N2 adsorbed on Mo(110) precovered with 2.7 CH2CHCH2 per nm², 1.12 nm² cell / rev-vdW-DF2 / shortest N-Mo distance (adsorbate N, surface Mo) 2.06 Å / N–N bond length in the adsorbate 1.33 Å